Formula	Space group	Case	Method	Quadrupole splitting (Au) [mm/s]	Field gradient Vzz (Au) [×10²¹ V/m²]	Field gradient's asymmetry (Au)
Pt2Au	I4/mmm, no. 139	gold-197 Mössbauer spectra	r2SCAN meta-GGA	-0.18	-1.73	0.00
Cu4Au4Sn	I4/m, no. 87	gold-197 Mössbauer spectra	r2SCAN meta-GGA	-0.71	-5.88	0.96